First-principles data

monoclinic Hf2Ti4C3N3 (#5), B-on-N substitution (site 2 of 3), on 1 of 9 sublattice sites; r²SCAN; density of states within about 0.4 eV of the Fermi energy 0.270 states/eV per atom
antiperovskite MgCNi3, P-on-C substitution, on 1 of 8 sublattice sites; PBE (remark: doubtful: it includes the strain energy of another functional's geometry); substitution energy -0.51 eV
Al5P2As3 (R3m), Pb substituting for Al (site 3 of 5), 1 in 15; r²SCAN; unit-cell edge length a 3.991 Å; c 48.86 Å; ⟨d_NN⟩ (dopant site, 4-fold coordination) 2.733 Å; volume change per atom 2.688 %
SiGe3O8 (C2); r²SCAN; mean separation ⟨d⟩ between silicon and its 4 closest neighbors 1.621 Å; mean separation ⟨d⟩ between germanium and its 4 closest neighbors 1.742 Å